{"compound": "(32-54) TB in TaN (WC structure)", "method": "PBEsol + Landauer transport", "remark": "the same calculation in r2SCAN missed its lab check on pure metals' clean boundaries; sensitive to the cell, as the crystal has few channels; its magnetic state is unsure", "area-normalized resistance [fΩ m²]": 31.9, "mean electron reflection probability [%]": 56.6, "specific Landauer conductance (per unit area) [×10¹⁵ S/m²]": 0.01778}